Simulation summary

When Mg2AsP7 [P1] is calculated with HSE06 hybrid DFT, the photon energy at which the absorption coefficient reaches 10 μm⁻¹ is 2.857 eV, the reflectance at 589 nm is 28.33 %, the 589 nm refractive index is 3.273, the k at 589 nm is 0.097, the 193 nm refractive index is 2.540 and the k at 193 nm is 2.439. When SrGe$_{2}$O$_{5}$ [P$\bar{1}$, #2] is calculated with GW (G0W0 from r2SCAN), the photon energy at which the absorption coefficient reaches 10 μm⁻¹ is 5.942 eV, the reflectance at 589 nm is 9.121 %, the 589 nm refractive index is 1.865, the k at 589 nm is 0.000, the 193 nm refractive index is 2.183 and the k at 193 nm is 0.234. When ordered CuAl$_{0.5}$Ga$_{0.5}$Br$_{4}$ [C2, #5] is calculated with evGW0@r2SCAN, the photon energy at which the absorption coefficient reaches 10 μm⁻¹ is 4.601 eV, the reflectance at 589 nm is 10.00 %, the 589 nm refractive index is 1.925, the k at 589 nm is 0.000, the 193 nm refractive index is 2.612 and the k at 193 nm is 0.293. We ran HSE06 hybrid DFT on Y4N2STeSe [Cm] and found that its photon energy at which the absorption coefficient reaches 10 μm⁻¹ is 3.315 eV, its reflectance at 589 nm is 22.69 %, its 589 nm refractive index is 2.819, its k at 589 nm is 0.026, its 193 nm refractive index is 2.272 and its k at 193 nm is 1.748. We ran r2SCAN meta-GGA on Na$_{5}$AgAs$_{2}$ [C2/m, #12] and found that its photon energy at which the absorption coefficient reaches 10 μm⁻¹ is 1.844 eV, its reflectance at 589 nm is 33.77 %, its 589 nm refractive index is 3.535, its k at 589 nm is 0.884, its 193 nm refractive index is 0.914 and its k at 193 nm is 1.713. Measurements on SnS (orthorhombic) find a refractive index of 3.6 (single crystal, infrared, extrapolated to zero wavelength, excluding lattice and free-carrier parts, infrared reflection). We ran mBEEF on stannous sulfide (SnS) [P2$_{1}$/m, #11] and found that its photon energy at which the absorption coefficient reaches 10 μm⁻¹ is 1.319 eV, its reflectance at 589 nm is 49.18 %, its 589 nm refractive index is 5.025, its k at 589 nm is 1.803, its 193 nm refractive index is 1.198 and its k at 193 nm is 2.040. We ran GAM on Cd$_{2}$GeSe$_{4}$ [Fmm2, #42] and found that its photon energy at which the absorption coefficient reaches 10 μm⁻¹ is 2.414 eV, its reflectance at 589 nm is 26.07 %, its 589 nm refractive index is 3.059, its k at 589 nm is 0.272, its 193 nm refractive index is 1.975 and its k at 193 nm is 1.811. When β-osmium tetraphosphide is calculated with r2SCAN meta-GGA, the photon energy at which the absorption coefficient reaches 10 μm⁻¹ is 2.138 eV, the reflectance at 589 nm is 42.03 %, the 589 nm refractive index is 4.646, the k at 589 nm is 0.425, the 193 nm refractive index is 2.297 and the k at 193 nm is 3.069. When Na2LaTcN4 [C2] is calculated with r2SCAN meta-GGA, the photon energy at which the absorption coefficient reaches 10 μm⁻¹ is 2.200 eV, the reflectance at 589 nm is 28.12 %, the 589 nm refractive index is 3.220, the k at 589 nm is 0.333, the 193 nm refractive index is 2.011 and the k at 193 nm is 1.553. When ordered PbSnSe$_{0.5}$Te$_{1.5}$ [Cm, #8] is calculated with GGA-PBEsol, the photon energy at which the absorption coefficient reaches 10 μm⁻¹ is 0.863 eV, the reflectance at 589 nm is 73.29 %, the 589 nm refractive index is 4.337, the k at 589 nm is 6.038, the 193 nm refractive index is 1.265 and the k at 193 nm is 1.779. We ran GGA-PBEsol on SrYCuSeTe$_{2}$ [Cmcm, #63] and found that its photon energy at which the absorption coefficient reaches 10 μm⁻¹ is 2.137 eV, its reflectance at 589 nm is 35.71 %, its 589 nm refractive index is 3.917, its k at 589 nm is 0.442, its 193 nm refractive index is 1.700 and its k at 193 nm is 2.292. When AlGaO3 [P61] is calculated with r2SCAN meta-GGA, the photon energy at which the absorption coefficient reaches 10 μm⁻¹ is 5.327 eV, the reflectance at 589 nm is 6.607 %, the 589 nm refractive index is 1.692, the k at 589 nm is 0.000, the 193 nm refractive index is 1.890 and the k at 193 nm is 0.366. We ran HSE12s on Ra$_{2}$NaAg$_{3}$Si$_{2}$S$_{8}$ [P2, #3] and found that its photon energy at which the absorption coefficient reaches 10 μm⁻¹ is 4.071 eV, its reflectance at 589 nm is 17.45 %, its 589 nm refractive index is 2.435, its k at 589 nm is 0.000, its 193 nm refractive index is 2.752 and its k at 193 nm is 1.387. We ran evGW@r2SCAN on Be2Si2NAs3 [C2] and found that its photon energy at which the absorption coefficient reaches 10 μm⁻¹ is 2.933 eV, its reflectance at 589 nm is 29.23 %, its 589 nm refractive index is 3.354, its k at 589 nm is 0.036, its 193 nm refractive index is 2.449 and its k at 193 nm is 2.750. We ran r2SCAN meta-GGA on CsMgAgS$_{2}$ [Cmme, #67] and found that its photon energy at which the absorption coefficient reaches 10 μm⁻¹ is 3.806 eV, its reflectance at 589 nm is 14.55 %, its 589 nm refractive index is 2.233, its k at 589 nm is 0.000, its 193 nm refractive index is 1.759 and its k at 193 nm is 1.360. We ran GGA-PBEsol on zirconium(IV) molybdate (ZrMo$_{2}$O$_{8}$) [C2/m, #12] and found that its photon energy at which the absorption coefficient reaches 10 μm⁻¹ is 3.265 eV, its reflectance at 589 nm is 16.86 %, its 589 nm refractive index is 2.393, its k at 589 nm is 0.000, its 193 nm refractive index is 1.952 and its k at 193 nm is 1.329.